DFT results

* HfZn6O8 (Fm-3m, no. 225): GGA-PBEsol (remark: doubtful) ⟨ε_∞⟩ 5.150, isotropically averaged refractive index n(λ → ∞) 2.269
* Ga3NSbAs (Cc, no. 9): GGA-PBEsol longitudinal wave velocity of the polycrystalline aggregate 4.803 km/s, shear sound speed (polycrystalline) 2.702 km/s, elastic Debye temperature θ_D 330.8 K